DFT results

With r2SCAN+rVV10, we obtain for In₇Se₂S₇ in P3̄m1, #164 a formation energy per atom of -0.7 eV atom⁻¹.
Calculations on SiB₄As₃ in P4̄3m, #215 with linear response in r2SCAN yield a dimensionless e-ph coupling constant of 0.41.